Compound  Space group  System  Theory  Remark  Result
CrV2O5  Cc  -  r2SCAN+U  -  theoretical direct gap E_g^dir 0.58 eV
Zr2NiAs2  P63/mmc  (11-28) surface, no spin  r2SCAN  -  work function φ 3.85 eV
Rh2PdSi3  P-62m  -  r2SCAN  -  V/N 14.9 A^3/atom
MnAl(AsO4)2  P21212  -  HSE06  -  maximum on-site magnetic moment 3.20 μB; net magnetization 0.24 T; lowest energy among non-FM spin configurations, referenced to FM 0.0 meV per magnetic atom
Fe7Al8  C2221  -  r2SCAN  -  ρ_calc 5.04 g/cc; decomposition energy ΔE_d (compound minus competing phases) 29 meV/atom; cohesive energy E_c 4.31 eV/atom; density of states at the Fermi level 0.49 per eV per atom
HfCrP  Pnma  -  r2SCAN  -  V/N 14.8 A^3/atom
Bi2Cd5O8  I4/mmm  -  r2SCAN  -  enthalpy of formation -1.13 eV/atom
NaSrNb3Te3O18  P-3m1  -  r2SCAN  -  enthalpy of formation -2.00 eV/atom
BiAlSe2F4  P1  -  r2SCAN+rVV10  -  ρ_calc 5.37 g/cc; decomposition energy ΔE_d (compound minus competing phases) 69 meV/atom; cohesive energy E_c 4.33 eV/atom
Bi2Sb2Se3  R-3m  start: HSE06  G0W0@HSE06 with spin-orbit coupling  -  energy margin of the class assignment at the G0W0 level 1.14 eV; signed inversion gap at the G0W0 level (negative when bands are inverted) -1.24 eV; lasting inversion energy E_inv at the G_0W_0 level -1.14 eV
Co4(CN2)N3  P-4m2  -  r2SCAN  -  ρ_calc 5.04 g/cc; decomposition energy ΔE_d (compound minus competing phases) 150 meV/atom; cohesive energy E_c 4.90 eV/atom; density of states at the Fermi level 0.44 per eV per atom
CaCSbF  Pm  -  r2SCAN  -  ρ_calc 4.20 g/cc; decomposition energy ΔE_d (compound minus competing phases) 75 meV/atom; density of states at the Fermi level 0.12 per eV per atom
TiTaC2  R-3m  -  r2SCAN+DMFT at 600 K with a fixed double counting  -  DMFT magnetic-ion character of the band-edge states (lesser of the two edge values, 0 if there is no gap or a broad band defines it) 0.00 %
ZnBeSe2  Pna21  -  r2SCAN  -  bulk modulus B_0 72 GPa
WOSe  Pnma  -  r2SCAN+rVV10  -  V/N 16.3 A^3/atom
K2TiO2S  Cmcm  -  r2SCAN+rVV10  -  theoretical E_gap 2.88 eV
MnNH  P4/nmm  -  r2SCAN+rVV10  -  modulus of elasticity in shear 27 GPa; Young's modulus 67 GPa
Ni2InAlO5  P21/m  -  r2SCAN+U  -  maximum on-site magnetic moment 1.67 μB; net magnetization 0.00 T; lowest energy among non-FM spin configurations, referenced to FM -94 meV per magnetic atom
Sr2ZrReO6  I4/m  -  r2SCAN  -  enthalpy of formation -2.95 eV/atom
SrZr(BO3)2  P-31c  -  r2SCAN  -  ε_elec from r2SCAN 3.21
NbSi  Pnma  treated as non-magnetic  r2SCAN  -  enthalpy of formation -0.59 eV/atom
(100) CsCl-type HfOs surface  -  -  r2SCAN  -  work function φ 3.33 eV
(109) Ba3Mn2As2Te2 surface  I4/mmm  -  r2SCAN+rVV10  -  γ_surf 0.68 J/m²
Ti2TaS5  C2/m  -  r2SCAN+rVV10  -  net magnetization 0.00 μB per atom
GeMo2O7  P21  -  r2SCAN+rVV10  the magnetic order is undecided  net magnetization 0.00 μB per atom
(001) MnFeF5 surface  C2/c  -  r2SCAN+U  may be polar  γ_surf 0.63 J/m²
V3Se5  P-1  -  r2SCAN+rVV10  -  maximum on-site magnetic moment 1.86 μB; lowest energy among non-FM spin configurations, referenced to FM 17 meV per magnetic atom
TaFe4  I4/mmm  -  r2SCAN  -  theoretical E_gap 0.00 eV
CuGaO  C2/m  -  r2SCAN  -  net magnetization 0.00 μB per atom
(2-1-14) HgReCl6 surface  P-31c  -  r2SCAN+rVV10  -  γ_surf 0.23 J/m²
Ag2HfGeO5  Pna21  -  r2SCAN  -  V/N 13.9 A^3/atom
(100) Ti4CN3 surface  Pm-3m  -  r2SCAN  -  γ_surf 1.52 J/m²